Calculated properties

Formula, Functional, Remark, Singlet TS enthalpy at 298 K with respect to the isolated reactants (step 2 of 2) [kJ/mol]
the gas-phase addition RuO4 + BH3 → RuH(O)3(BH2O), r2SCAN-D4//ωB97X-D3(BJ) (ωB97X-V for some structures), not checked against measurements; DFT didn't confirm the whole path; spin-contaminated; a lower saddle may exist, -35.0